monolayer SnSe2 stacked on monolayer WSeS | HSE06 with r²SCAN's spin-orbit shift | calculated bandgap of the bottom layer: 1.90 eV | calculated bandgap of the top layer: 1.45 eV
BaMg2P2(0001)/MgGeO3(110) interface | r²SCAN+rVV10 with HSE06 band edges | band offset VBM(film) − VBM(substrate): 3.53 eV | band offset CBM(film) − CBM(substrate): 0.704 eV
HfB2(10-11)/Cu(111), lattice match 3 | r²SCAN+rVV10 | W_sep: 3.49 J/m2 | shortest interatomic distance across the interface: 2.11 Å | contact potential difference Φ(film) − Φ(substrate): -0.560 eV
film of PdGe(101) on SrCuAs(11-20) | r²SCAN+rVV10 with HSE06 band edges (remark: this method failed a lab check: a barrier's change between two metals on one substrate) | Ec − EF at the interface: 0.584 eV | EF − Ev at the interface: -0.0597 eV
I4/mcm Mo2B(001) on Im-3m Fe(100) | r²SCAN+rVV10 | W_sep: 5.24 J/m2 | shortest interatomic distance across the interface: 2.40 Å | contact potential difference Φ(film) − Φ(substrate): 0.905 eV
Fd-3m ZnRh2O4(100) on P42/nmc HgI2(001) | r²SCAN+rVV10 | W_sep: 0.979 J/m2 | shortest interatomic distance across the interface: 2.10 Å | interfacial dipole: -0.397 eV
rock-salt ScBi | r²SCAN+rVV10 | magnetic moment: 0.00 μB/atom
CaSc2O4 (space group Pnma) | r²SCAN | shear modulus G: 92 GPa | Young's modulus (Y): 231 GPa
Fm-3m Pt(110) on Pnma Bi2S3(100) | r²SCAN+rVV10 | shortest interatomic distance across the interface: 2.24 Å | interfacial dipole: 0.993 eV
Zr2Ni(110)/CaF2(111) | r²SCAN+rVV10 | shortest interatomic distance across the interface: 2.22 Å | interfacial dipole: 0.787 eV
In0.25Al0.5625Ga0.1875As/GaSb heterojunction, strained to InAs0.25P0.75 (001) | HSE06 + spin-orbit coupling | band offset CBM(second layer) − CBM(first layer): 0.291 eV | band offset VBM(first layer) − VBM(second layer): -0.970 eV | calculated bandgap of the first layer: 1.37 eV | calculated bandgap of the second layer: 0.694 eV
ZrGe(001)/SiTe2(10-10) | r²SCAN+rVV10 | W_sep: 1.79 J/m2 | shortest interatomic distance across the interface: 2.87 Å | contact potential difference Φ(film) − Φ(substrate): -0.756 eV
Pm-3m CsAu(110) on Cmc21 Y3GaO6(110) | r²SCAN+rVV10 | W_sep: 0.876 J/m2 | shortest interatomic distance across the interface: 2.82 Å | interfacial dipole: -0.674 eV
CuAl2(110)/InGaAs2(100) [zincblende (110)] | r²SCAN+rVV10 (remark: this method failed a lab check: work of separation) | W_sep: 1.14 J/m2
δ-NbN(100)/Bi2OS2(001) | r²SCAN+rVV10 (remark: this method failed a lab check: work of separation) | W_sep: 1.14 J/m2
Al(110)/HfTe2(0001) | r²SCAN+rVV10 | W_sep: 0.490 J/m2 | shortest interatomic distance across the interface: 2.81 Å | contact potential difference Φ(film) − Φ(substrate): -0.806 eV
ML ZrSe3 contacted by Al(111) | r²SCAN+rVV10 (remark: the sheet didn't stay whole) | unrelaxed W_sep: 1.10 J/m2 | interlayer distance: 2.67 Å | WF of the contact: 4.06 eV | vacuum level with the sheet relative to that without it: 0.835 eV
BaAgSb(10-12)/SnO2(100) interface | r²SCAN+rVV10 with HSE06 band edges | band offset VBM(film) − VBM(substrate): 3.73 eV | band offset CBM(film) − CBM(substrate): 1.23 eV
LaOF(100)/tetragonal BaTiO3(100) interface, lattice match 3 | r²SCAN+rVV10 with HSE06 band edges | band offset VBM(film) − VBM(substrate): -0.145 eV | band offset CBM(film) − CBM(substrate): 2.96 eV
OsSi(110)/Ge(110) | r²SCAN+rVV10 | W_sep: 2.62 J/m2 | shortest interatomic distance across the interface: 2.30 Å | interfacial dipole: 0.704 eV
monolayer MgCl2 stacked on monolayer GeSe | HSE06 with r²SCAN's spin-orbit shift | calculated bandgap of the bottom layer: 1.82 eV | calculated bandgap of the top layer: 7.44 eV
Fm-3m Al(111) on Fm-3m CaF2(111) | r²SCAN+rVV10 | shortest interatomic distance across the interface: 1.93 Å | interfacial dipole: 1.25 eV
Tl2ZrO3 (space group P21/m) | r²SCAN | magnetic moment: 0.00 μB/atom
TaNb3Te8 (space group P-6m2) | r²SCAN+rVV10 | ΔHf: -0.51 eV per atom